First-principles data

[r2SCAN + SOC] CaCO3·6H2O (C2/c): VB spin splitting = 0.00 meV, α (VB spin splitting) = 0.00 eV Å, SOC-induced conduction-band spin splitting = 0.00 meV, CB spin-splitting coefficient α = 0.00 eV Å
[r2SCAN + SOC] Hf1 O4 Sr2 (Pbam): VB spin splitting = 0.00 meV, α (VB spin splitting) = 0.00 eV Å, SOC-induced conduction-band spin splitting = 0.00 meV, CB spin-splitting coefficient α = 0.00 eV Å
[r2SCAN + SOC] Ba1 O11 Ta2 V2 (R-3m): VB spin splitting = 0.00 meV, α (VB spin splitting) = 0.00 eV Å, SOC-induced conduction-band spin splitting = 0.00 meV, CB spin-splitting coefficient α = 0.00 eV Å
[r2SCAN + SOC] Hf1 Li2 O4 Rb2 (C2/m): VB spin splitting = 0.00 meV, α (VB spin splitting) = 0.00 eV Å, SOC-induced conduction-band spin splitting = 0.00 meV, CB spin-splitting coefficient α = 0.00 eV Å
[r2SCAN + SOC] β-ZnP2O6: VB spin splitting = 3 meV, SOC-induced conduction-band spin splitting = 0.00 meV
[r2SCAN + SOC] CsCdBrCl2 (P4/mmm): VB spin splitting = 0.00 meV, α (VB spin splitting) = 0.00 eV Å, SOC-induced conduction-band spin splitting = 0.00 meV, CB spin-splitting coefficient α = 0.00 eV Å
[r2SCAN + SOC] Ag1 O3 Te1 (P2_1/c): VB spin splitting = 0.00 meV, α (VB spin splitting) = 0.00 eV Å, SOC-induced conduction-band spin splitting = 0.00 meV, CB spin-splitting coefficient α = 0.00 eV Å
[r2SCAN + SOC] SrAl2(P2O7)2 (P-1): VB spin splitting = 0.00 meV, α (VB spin splitting) = 0.00 eV Å, SOC-induced conduction-band spin splitting = 0.00 meV, CB spin-splitting coefficient α = 0.00 eV Å
[r2SCAN + SOC] Cs1 S3 Th1 (C2/m): VB spin splitting = 0.00 meV, α (VB spin splitting) = 0.00 eV Å, SOC-induced conduction-band spin splitting = 0.00 meV, CB spin-splitting coefficient α = 0.00 eV Å
[r2SCAN + SOC] As1 Ba1 Bi1 O5 (P-1): VB spin splitting = 0.00 meV, α (VB spin splitting) = 0.00 eV Å, SOC-induced conduction-band spin splitting = 0.00 meV, CB spin-splitting coefficient α = 0.00 eV Å
[r2SCAN + SOC] C13H12N2O2 (Cc): VB spin splitting = 0.00 meV, SOC-induced conduction-band spin splitting = 0.00 meV
[r2SCAN + SOC] AgHgSI (Pmma): VB spin splitting = 0.00 meV, α (VB spin splitting) = 0.00 eV Å, SOC-induced conduction-band spin splitting = 0.00 meV, CB spin-splitting coefficient α = 0.00 eV Å
[r2SCAN + SOC] B6 Hf1 O18 Sr7 (R-3): VB spin splitting = 0.00 meV, α (VB spin splitting) = 0.00 eV Å, SOC-induced conduction-band spin splitting = 0.00 meV, CB spin-splitting coefficient α = 0.00 eV Å
[r2SCAN + SOC] Ge(SO4)2·2H2O (P2_1/c): VB spin splitting = 0.00 meV, α (VB spin splitting) = 0.00 eV Å, SOC-induced conduction-band spin splitting = 0.00 meV, CB spin-splitting coefficient α = 0.00 eV Å
[r2SCAN + SOC] ordered Cs0.5Rb0.375Na0.125H (R-3m): VB spin splitting = 0.00 meV, α (VB spin splitting) = 0.00 eV Å, SOC-induced conduction-band spin splitting = 0.00 meV, CB spin-splitting coefficient α = 0.00 eV Å
[r2SCAN + SOC] Br1 Li4 N1 (R-3m): VB spin splitting = 0.00 meV, α (VB spin splitting) = 0.00 eV Å, SOC-induced conduction-band spin splitting = 0.00 meV, CB spin-splitting coefficient α = 0.00 eV Å